{"compound": "La₅In₃", "space_group": "I4/mcm, tetragonal", "system": "(101) surface, 13.8 Å film", "method": "DFT-HSE06", "remark": "doubtful: it includes the strain energy of another functional's geometry", "γ_surf [J/m2]": 0.83}
{"compound": "Zr₂CuZn₆", "space_group": "P-3m1, trigonal", "system": "(10-10) surface, 9.3 Å film", "method": "r2SCAN+SOC", "γ_surf [J/m2]": 1.49}
{"compound": "2H-BaNiO₃", "system": "(11-20) surface, 5.6 Å film", "method": "DFT-HSE06", "γ_surf [J/m2]": 0.87}
{"compound": "RhCu₅Al₆", "space_group": "Cmmm, orthorhombic", "system": "(010) surface, 18.9 Å film", "method": "r2SCAN+D3(BJ)-ATM+SOC", "γ_surf [J/m2]": 1.45}
{"compound": "NaLi₄NBr₂", "space_group": "R-3m, rhombohedral", "system": "(11-20) surface, 9.5 Å film", "method": "DFT-HSE06", "γ_surf [J/m2]": 0.29}
{"compound": "monoclinic Ba₂BiSbO₆", "system": "(010) surface, 12.0 Å film", "method": "r2SCAN+D4", "remark": "doubtful: it includes the strain energy of another functional's geometry", "γ_surf [J/m2]": 1.02}
{"compound": "CoIn₂", "space_group": "I4/mcm, tetragonal", "system": "(101) surface, 10.5 Å film", "method": "MACE-MPA-0 (machine-learned potential)", "remark": "doubtful: the cells may differ in a second way, such as a distortion that only some of them made, so their differences needn't come from the stated change", "γ_surf [J/m2]": 0.89}
{"compound": "SrCu₂Se₂", "space_group": "P-3m1, trigonal", "system": "(10-11) surface, 9.5 Å film", "method": "MACE-MPA-0 (machine-learned potential)", "γ_surf [J/m2]": 0.22}
{"compound": "Ti₆RhNi₅", "space_group": "C2/m, monoclinic", "system": "(100) surface, 6.4 Å film", "method": "MACE-MPA-0 (machine-learned potential)", "γ_surf [J/m2]": 1.89}
{"compound": "YSeO3F", "space_group": "P21/c", "system": "(001) surface, 3.5 Å film", "method": "vdW-DF3-opt2", "remark": "doubtful: it includes the strain energy of another functional's geometry", "γ_surf [J/m2]": 0.50}
{"compound": "Zr₃Mn₃Ge₂Si", "space_group": "P-62m, hexagonal", "system": "(10-10) surface, 5.7 Å film", "method": "HSEsol", "remark": "doubtful: it includes the strain energy of another functional's geometry", "γ_surf [J/m2]": 2.45}
{"compound": "CaHfV₂O₈", "space_group": "I-4m2, tetragonal", "system": "(100) surface, 10.5 Å film", "method": "DFT-HSE06", "γ_surf [J/m2]": 0.44}